Calculated properties

| formula | symmetry | functional | remark | magnetic moment per atom [μB/atom] |
|---|---|---|---|---|
| Tl2CdGeTe4 | I-42m | r2SCAN+rVV10 | - | 0.0 |
| Ta4S9 | R3m | r2SCAN+rVV10 | - | 0.0 |
| orthorhombic calcium metagermanate perovskite | - | r2SCANh | - | 0.0 |
| wurtz-stannite Li2CdSnS4 | - | r2SCAN | - | 0.0 |
| Cs3Li2CuTe3 | Cmme | HSE06+D3 | - | 0.0 |
| NdHTe | P4/nmm | r2SCAN+rVV10 | 4f moments left out | 0.0 |
| Cd3TeSe2 | Fdd2 | r2SCAN+rVV10 | - | 0.0 |
| Hf3BeSi2Te | Cmcm | r2SCAN+rVV10 | - | 0.0 |
| Sc2SiSb | Cmcm | PBEsol | - | 0.0 |
| CoNi2OsIr2Pt4 | P4mm | r2SCAN | the magnetic order is undecided | 0.0 |
| Mg7Hg8ReSe8S8 | R3m | r2SCAN+rVV10 | - | 0.0 |
| Er2Sn2SiTe | Cmcm | r2SCAN | 4f moments left out | 0.0 |